Computed values

| Formula | Symmetry | System | Functional | Result |
|---|---|---|---|---|
| trigonal Cd1 O6 Pb1 Te1 | P312 | - | DFT-r2SCAN | bulk elastic modulus 115 GPa |
| orthorhombic B1 C16 Ga15 V48 | Pmm2 | compare: mixture | DFT (LDA) | DFT-LDA bandgap Eg 0.00 eV |